DFT results

formula  system  method  remark  lower limit of log10 of the uptake-rate ratio W(110)/Si<sub>3</sub>N<sub>4</sub> at 550 °C  upper end of the range of log10(rate on W(110) / rate on Si<sub>3</sub>N<sub>4</sub>) for uptake at 550 °C
clean W(110) vs. a-Si<sub>3</sub>N<sub>4</sub> bearing 4.3 NH<sub>2</sub>/nm² and 4.3 NH/nm²  initial uptake of MoCl5 after the inhibitor isopropanol (100 Pa; a layer with a one-molecule gap in each cell wherever it stays), precursor at 10 Pa  transition-state theory on rev-vdW-DF2//r²SCAN+rVV10 (no better than guessing on published processes)  this method missed its lab check on sticking probabilities; first steps on ideal surfaces, not a film's selectivity; one patch of a glass that a learned potential made; the limits are for a further step that takes 1 s or no time; the slab has a lower form; this approach missed its lab check on selectivity; uptake on Si3N4 is rough; uptake on W(110) is rough  0.4  1.4